{"compound": "Sr2CrNbO6", "space_group": "C2/m, monoclinic", "system": "uniaxial strain ε = +2% along [010]", "method": "DFT (PBEsol)", "remark": "not the ground state; without LO-TO splitting", "highest phonon wavenumber at q = 0 (without LO–TO splitting) [1/cm]": 795}
{"compound": "TiCuIn", "space_group": "P63mc, hexagonal", "system": "keeping the HfCuIn lattice", "method": "hybrid DFT (HSE06)", "wavenumber of the lowest-lying optical phonon at the Brillouin zone centre (negative if imaginary) [1/cm]": 78.20}
{"compound": "Zr4V3CrGe4", "space_group": "C2/m, monoclinic", "system": "at 10 GPa", "method": "optPBE-vdW", "cell volume per atom [Å³ per atom]": 16}
{"compound": "GaBP2", "space_group": "Cm, monoclinic", "method": "r²SCAN+D3(BJ)", "computed bandgap energy [eV]": 1.2}
{"compound": "Hf2NbVN2", "space_group": "Pm, monoclinic", "method": "SevenNet-l3i5 (machine-learned potential)", "ΔEf [eV per atom]": -1.0}
{"compound": "Mg4ZnSe5", "space_group": "I-4m2, tetragonal", "method": "WC", "remark": "without LO-TO splitting", "highest phonon wavenumber at q = 0 (without LO–TO splitting) [1/cm]": 343}
{"compound": "Pd2Ni4AgAuSn4", "space_group": "Immm", "method": "DFT (r2SCAN)", "DOS within ~0.4 eV of EF [states/eV per atom]": 0.513, "maximum phonon frequency at Γ (simulation cell) [1/cm]": 242.6, "ΔE_mix vs. Cmmm PdNi2AgSn2 and Cmmm PdNi2AuSn2 [meV atom⁻¹]": 0.088}
{"compound": "FrAgCuPo2", "space_group": "I-4m2, tetragonal", "method": "DFT (PBEsol)", "ΔEf [eV per atom]": -0.2}
{"compound": "In2B4As3Sb3", "space_group": "P3m1", "method": "PET-OMAD-S (machine-learned potential)", "wavenumber of the lowest-lying optical phonon at the Brillouin zone centre (negative if imaginary) [1/cm]": 21.44}
{"compound": "SiGe9", "space_group": "I-4m2, tetragonal", "system": "+1.6% uniaxial deformation along [110], cell otherwise fixed", "method": "r²SCAN0", "computed bandgap energy [eV]": 1.6}
{"compound": "Ta4Ni3", "space_group": "P6/mmm, hexagonal", "method": "EAM (force field)", "elastic constant C44 [GPa]": 15.21, "maximum phonon frequency at Γ (simulation cell) [1/cm]": 337.2, "isotropic Poisson ratio (VRH)": 0.375, "aggregate compressional wave velocity VP [km/s]": 3.712, "shear sound speed (polycrystalline) [km/s]": 1.660, "Debye temperature derived from elastic moduli [K]": 227.4}
{"compound": "LiYTe2", "space_group": "R3m", "method": "DFT-LDA", "CBM effective mass [m₀]": 2.10}
{"compound": "Li2ZnSi", "space_group": "F-43m, cubic", "method": "B3PW91", "computed bandgap energy [eV]": 1.0}
{"compound": "CoSi", "space_group": "Immm", "system": "+2.25% shear strain between [010] and [001]", "method": "GFN1-xTB (tight binding)", "energy difference ΔE with respect to the unstrained lattice [meV atom⁻¹]": 2.497, "shear stress [GPa]": 2.836}
{"compound": "Mg4HgTe5", "space_group": "R3m", "method": "DFT (PBEsol)", "cell volume per atom [Å³ per atom]": 34}
{"compound": "MgScRh4", "space_group": "F-43m, cubic", "system": "keeping the MgLaRh4 lattice", "method": "optB88-vdW", "computed bandgap energy [eV]": 0.0}
{"compound": "Ta10SiGe", "space_group": "C2/m, monoclinic", "method": "DFT (PBEsol)", "DOS within ~0.4 eV of EF [states/eV per atom]": 0.810, "maximum phonon frequency at Γ (simulation cell) [1/cm]": 296.0}
{"compound": "In2AsSb", "space_group": "P3m1, trigonal", "method": "DFT (PBEsol)", "G_VRH [GPa]": 21.61, "Young's modulus E in the Hill approximation [GPa]": 56.34, "elastic constant C11 [GPa]": 78.33, "elastic constant C12 [GPa]": 36.57, "elastic constant C13 [GPa]": 26.48, "elastic constant C33 [GPa]": 94.25}
{"compound": "IrNiIn4", "space_group": "P4/mmm, tetragonal", "method": "DFT (PBEsol)", "remark": "without LO-TO splitting", "highest phonon wavenumber at q = 0 (without LO–TO splitting) [1/cm]": 184}
{"compound": "HfTiCo2W2", "space_group": "Imm2, orthorhombic", "method": "DFT (r2SCAN)", "wavenumber of the lowest-lying optical phonon at the Brillouin zone centre (negative if imaginary) [1/cm]": 62.13}
{"compound": "TiVCN", "space_group": "P4mm, tetragonal", "method": "DFT (r2SCAN)", "theoretical density [g/cc]": 5.583, "average nearest-neighbor distance [Å]": 2.065, "lattice constant a [Å]": 2.972, "c-axis lattice parameter [Å]": 8.406, "average distance from the V site to its 6 nearest neighbors [Å]": 2.103}
{"compound": "RbMg4Sb3", "space_group": "R-3m, rhombohedral", "method": "DFT (r2SCAN)", "ΔEf [eV per atom]": -0.6}
{"compound": "LiFeF4", "space_group": "Cmmm, orthorhombic", "system": "uniaxial strain ε = -0.8% along [100]", "method": "hybrid DFT (HSE06)", "computed bandgap energy [eV]": 4.6}
{"compound": "Zr3S4Te2", "space_group": "P-3m1, trigonal", "system": "at 6 GPa", "method": "r²SCAN+rVV10", "DOS within ~0.2 eV of EF [states/eV per atom]": 0.232}